Simulation summary

## Sr2CdFeO4 [No. 139], -2.4% equibiaxial strain in (100)
PET-OMat-S (machine-learned potential) results
volume per atom: 14.4 A^3/atom